Q: What does r²SCAN give for Li3LaSb2 (P-3m1)?
A: The calculated energy band gap is 0.5 eV.

Task: estimate the r2SCAN, from the Fermi surface result for lutetium nickel germanide (LuNi2Ge2) (I4/mmm, no. 139).
Answer: mean plasma energy ħω_p 5.06 eV